Ba2LaNbO6 (space group I4/m); HSE; theoretical band gap Eg 4.6 eV
Gd3C2F (space group P-3m1); r²SCAN; theoretical band gap Eg 0.0 eV
Rb2PdS2 (space group Immm); HSE; theoretical band gap Eg 2.3 eV
MnF3 (space group C2/m); PBE+U; theoretical band gap Eg 2.4 eV
Sr2IrNbO6 (space group P21/c); HSE; theoretical band gap Eg 2.8 eV
BaCe2O4 (space group Fd-3m); r²SCAN; theoretical band gap Eg 0.3 eV
Ba2BeH6 (space group P3m1), start: HSE06; GW (G0W0 from HSE06); theoretical band gap Eg 4.7 eV
Li4SrP2 (space group R-3m); HSE; theoretical band gap Eg 1.6 eV
schreibersite (Fe2NiP); GGA-PBE; theoretical band gap Eg 0.0 eV
ZnCo3Fe8O16 (space group P-4m2); r2SCAN+U; theoretical band gap Eg 1.0 eV
Ca2In2Te3 (space group R-3m); HSE; theoretical band gap Eg 0.8 eV
Rb2Sr2NF3 (space group R-3m); HSE; theoretical band gap Eg 2.0 eV
Mn2FeAuTe4 (space group P2221); r²SCAN; theoretical band gap Eg 0.3 eV
RbGeI3 (space group Pm-3m); HSE; theoretical band gap Eg 0.6 eV
Na2HgF4 (space group Cmmm); HSE; theoretical band gap Eg 4.2 eV
(NH4)2B4O7·H2O (space group C2); r²SCAN; theoretical band gap Eg 4.2 eV
K3LuI6 (space group C2); HSE; theoretical band gap Eg 4.8 eV
NbGeSb (space group P4/nmm); HSE; theoretical band gap Eg 0.0 eV
BaTiS3 (space group P63mc), start: r²SCAN; GW (G0W0 from r2SCAN); theoretical band gap Eg 0.8 eV; vs observed: BaTiS3 (hexagonal, P63cm): band gap 0.3 eV (approximate value)
Ti4FeCd (space group P4/mmm); r²SCAN; theoretical band gap Eg 0.0 eV
BaTiWO6 (space group P321); r²SCAN; theoretical band gap Eg 3.7 eV
β-Li3N, start: r²SCAN; GW (G0W0 from r2SCAN); theoretical band gap Eg 2.8 eV; vs observed: Li3N (P6/mmm): band gap 2.2 eV (300 K)
Ca3Bi6Te2Cl8 (space group C2/m); HSE; theoretical band gap Eg 1.5 eV
Rb3CuO2 (space group P42/mnm), start: r²SCAN; GW (G0W0 from r2SCAN); theoretical band gap Eg 3.3 eV